DFT results

Q: What does HSE06 give for the (010) surface of InAl2N3 in Cc (9.7 Å film)?
A: The conduction band minimum below the vacuum level is 3.3 eV.